LiNa$_{2}$S$_{3}$ (Cm) by r2SCAN+D3(BJ)-ATM (remark: doubtful: it includes the strain energy of another functional's geometry) => formation energy per atom -1.05 eV atom⁻¹
AgNi$_{2}$Co (R$\bar{3}$m) by LDA (remark: doubtful: it includes the strain energy of another functional's geometry) => formation energy per atom 0.23 eV atom⁻¹
AgNa$_{3}$Te (P6$_{3}$/m) by HSE06 => formation energy per atom -0.52 eV atom⁻¹
PtFeCaSi$_{2}$ (I$\bar{4}$m2) by HSE06 => formation energy per atom -0.53 eV atom⁻¹
ordered Sc$_{0.5}$Ga$_{0.5}$N (P4/nmm) by LDA => formation energy per atom -1.31 eV atom⁻¹
ordered Fe$_{2}$As$_{0.5}$P$_{0.5}$ (Imma) by vdW-DF2 (remark: not the ground state) => formation energy per atom -0.01 eV atom⁻¹
AlPtRuTi (F$\bar{4}$3m) by RPA@r2SCAN => formation energy per atom -0.86 eV atom⁻¹
Sn$_{2}$NbHf$_{3}$ (Amm2) by TM => formation energy per atom -0.38 eV atom⁻¹
Hf$_{3}$CN$_{2}$ (Immm) by SCAN (remark: doubtful: it includes the strain energy of another functional's geometry) => formation energy per atom -1.74 eV atom⁻¹
In$_{4}$S$_{4}$TeSe (C2/m) by r2SCAN+rVV10 (remark: doubtful: it includes the strain energy of another functional's geometry) => formation energy per atom -0.60 eV atom⁻¹
ScBaSb (P4/nmm) by LDA (remark: doubtful: it includes the strain energy of another functional's geometry) => formation energy per atom -0.83 eV atom⁻¹
YOI (Pmmn) by SCAN+rVV10 => formation energy per atom -3.11 eV atom⁻¹
MoTaZrSi$_{6}$ (P2) by SCAN => formation energy per atom -0.42 eV atom⁻¹
Zn3InGaSe6 (R3m) by GAM (remark: doubtful: the cells may differ in a second way, such as a distortion that only some of them made, so their differences needn't come from the stated change) => formation energy per atom -0.43 eV atom⁻¹
Hg$_{3}$Te$_{2}$I$_{2}$ (I2$_{1}$3) by rSCAN => formation energy per atom -0.37 eV atom⁻¹
VWN$_{2}$ (P$\bar{6}$) by LDA (remark: doubtful: it includes the strain energy of another functional's geometry) => formation energy per atom -1.37 eV atom⁻¹